Crystal  Space group  System  Functional  Remark  Result
Hf4Si5Ge3  Cm  -  DFT (PBEsol)  -  E_f -0.61 eV/atom
orthorhombic CuCo5 intermetallic  Cmmm, No. 65  +2.25% biaxial strain in the (100) plane  PBEsol+DMFT  -  long-time d-shell moment in the paramagnet (maximum over sites) 1.260 Bohr magnetons; max. d-shell μ_inst 1.738 Bohr magnetons; mass enhancement m*/m 3.095
monoclinic CuBi2S4 (copper bismuth sulfide)  C2/m, No. 12  -  MACE-MPA-0 (machine-learned potential)  -  E_f -0.27 eV/atom
hexagonal SrPdO3 (strontium palladium oxide)  P63/mmc, No. 194  -  PET-MAD-S 1.6 (machine-learned potential)  -  lowest Γ-point phonon frequency excluding acoustic modes (imaginary reported as negative) -70.01 cm^-1
C4H7I2NS2  Cc  at 5 GPa  r²SCAN+D3(BJ)  -  calculated energy gap 2.52 eV
tetragonal CaCdMo2O8 (calcium cadmium molybdenum oxide)  I-4, No. 82  on the lattice of SrCaMo2O8  DFT (PBEsol)  -  energy at which optical absorption first reaches 10 per micrometre 3.732 eV; R(589 nm) 17.57 %; RI at 589 nm 2.443; optical constant k at λ = 589 nm 0.000; RI at 193 nm 2.543; optical constant k at λ = 193 nm 1.127
monoclinic VNi2Te6 (vanadium nickel telluride)  C2/m, No. 12  -  rVV10  -  unit-cell parameter a 12.54 Å; lattice parameter b 3.798 Å; c-axis lattice parameter 10.87 Å; calculated density 6.598 g/cm3; average nearest-neighbor distance ⟨dNN⟩ 2.626 Å; β (conventional cell) 114.7 °
RbTlSc2Te4  P-6m2  -  SevenNet-0 (machine-learned potential)  without LO-TO splitting  highest phonon wavenumber at q = 0 (without LO–TO splitting) 198 cm^-1